First-principles data

When FeNi₂ in Cmcm is calculated with r²SCAN, the ⟨V_Bader⟩(Fe) is 10.9 Å³ and the ⟨V_Bader⟩(Ni) is 11.1 Å³. When Nb₄C₂SbP in P6̄m2 is calculated with r²SCAN, the ⟨V_Bader⟩(Nb) is 12.8 Å³, the ⟨V_Bader⟩(C) is 11.9 Å³, the ⟨V_Bader⟩(Sb) is 24.6 Å³ and the ⟨V_Bader⟩(P) is 18.8 Å³.